First-principles data

HSE06-D3(BJ)//r2SCAN+rVV10 gives the reaction HfI* + 3 F* → Hf vacancy + HfF3I(g) at a top Hf atom (originally bonded to 6 F) on amorphous HfOF2 (1.39 nm² cell) (remark: not checked against measurements; one site of one small amorphous model) an E_des of the etch product of 2.51 eV.
ωB97M-V//r2SCAN+rVV10 predicts that the reaction GaI3* → GaI3(g) at the added Ga atom (originally bonded to 6 F) on GaF3(01-12) surface with one added formula unit of GaF3 (2.01 nm² cell) (remark: not checked against measurements; a state may be metastable) has an E_des of the etch product of 1.93 eV.
RPBE//r2SCAN+rVV10 predicts that the reaction Ni(C2H5)2* → Ni(C2H5)2(g) at the added Ni atom (originally bonded to 4 Cl) on NiCl2(10-14) surface with one added formula unit of NiCl2 (1.44 nm² cell) (remark: not checked against measurements) has an E_des of the etch product of 0.60 eV.
ωB97M-V//r2SCAN+rVV10 predicts that the reaction Hf(N2H4)* + 4 F* → Hf vacancy + HfF4(N2H4)(g) at a top Hf atom (originally bonded to 6 F; already out on the surface, 6.3 Å from its lattice site) on fluorine-terminated m-HfO2(-111) with a F surface density of 18.3 nm⁻² (in a rebuilt form of the surface, 1.31 nm² cell) (remark: not checked against measurements; the surface has many rebuilt forms, and lower ones may exist; the surface is metastable, as it has a lower form) has an E_des of the etch product of 3.08 eV.
rev-vdW-DF2//r2SCAN+rVV10 gives the reaction Sr(NMe2)* + F* → Sr vacancy + SrF(NMe2)(g) at a top Sr atom (originally bonded to 7 F) on (111) SrF2 (1.29 nm² cell) (remark: not checked against measurements) an E_des of the etch product of 5.65 eV.
r2SCAN+rVV10 predicts that the reaction Hf(NH2)2* + 2 F* → Hf vacancy + HfF2(NH2)2(g) at a top Hf atom (originally bonded to 6 F) on (100) HfF4 (1.52 nm² cell) (remark: not checked against measurements) has an E_des of the etch product of 4.40 eV.
r2SCAN+rVV10 gives the reaction Cu(OCH3)* → Cu vacancy + Cu(OCH3)(g) at a top Cu atom (originally bonded to 3 Cl) on (110) CuCl (1.60 nm² cell) (remark: not checked against measurements; the whole slab distorted, so it may not be the real surface) an E_des of the etch product of 3.41 eV.
rev-vdW-DF2//r2SCAN+rVV10 predicts that the reaction Cu(PMe3)2* + I* → Cu vacancy + CuI(PMe3)2(g) at a top Cu atom (originally bonded to 3 I) on CuI(110) (1.52 nm² cell) (remark: not checked against measurements; includes a rearrangement of the surface; the vacancy's form may be peculiar to r2SCAN+rVV10) has an E_des of the etch product of 2.28 eV.
RPBE//r2SCAN+rVV10 predicts that the reaction Sc(CH3CN)* + 3 F* → Sc vacancy + ScF3(CH3CN)(g) at a top Sc atom (originally bonded to 5 F) on ScF3(100) at its fivefold site (1.62 nm² cell) (remark: not checked against measurements; includes a rearrangement of the surface; the vacancy's form may be peculiar to r2SCAN+rVV10) has an E_des of the etch product of 4.47 eV.
rev-vdW-DF2//r2SCAN+rVV10 predicts that the reaction Ca(OCH3)* + F* → Ca vacancy + CaF(OCH3)(g) at a top Ca atom (originally bonded to 7 F) on CaF2(111) (1.52 nm² cell) (remark: not checked against measurements) has an E_des of the etch product of 5.81 eV.
RPBE//r2SCAN+rVV10 predicts that the reaction In(NMe3)2* + 3 F* → In vacancy + InF3(NMe3)2(g) at a top In atom (originally bonded to 6 F) on (01-12) InF3 (1.17 nm² cell) (remark: not checked against measurements; a state may be metastable) has an E_des of the etch product of 0.65 eV.
rev-vdW-DF2//r2SCAN+rVV10 predicts that the reaction Zr(CH3COO)* + 3 F* → ZrF3(CH3COO)(g) at the added Zr atom (originally bonded to 6 F) on β-ZrF4(100) with one added ZrF4 unit (1.54 nm² cell) (remark: not checked against measurements) has an E_des of the etch product of 1.94 eV.
r2SCAN+rVV10 gives the reaction Ga(dmae)3* → Ga vacancy + Ga(dmae)3(g) (dmae = 2-dimethylaminoethoxide) at a top Ga atom (originally bonded to 3 F and 2 O) on (010) surface of fluorinated β-Ga2O3, 11.6 F atoms/nm² (1.37 nm² cell) (remark: not checked against measurements; a state may be metastable; crowded by its periodic images; the surface is metastable, as it has a lower form) an E_des of the etch product of 6.83 eV.
HSE06-D3(BJ)//r2SCAN+rVV10 gives the reaction Zn(CF3COO)* + F* → Zn vacancy + ZnF(CF3COO)(g) at a top Zn atom (originally bonded to 5 F) on (110) ZnF2 (1.65 nm² cell) (remark: not checked against measurements) an E_des of the etch product of 4.03 eV.
r2SCAN+rVV10 predicts that the reaction Sn(HCOO)3* + F* → Sn vacancy + SnF(HCOO)3(g) at a top Sn atom (originally bonded to 5 O and 1 F) on rutile-structured SnO2(110) after surface fluorination to 9.3 F/nm² (1.29 nm² cell) (remark: not checked against measurements; a state may be metastable; sensitive to the slab's thickness) has an E_des of the etch product of 4.29 eV.
ωB97M-V//r2SCAN+rVV10 gives the reaction La(N2H4)* + 3 Cl* → La vacancy + LaCl3(N2H4)(g) at a top La atom (originally bonded to 8 Cl) on (10-10) LaCl3 (1.96 nm² cell) (remark: not checked against measurements) an E_des of the etch product of 5.39 eV.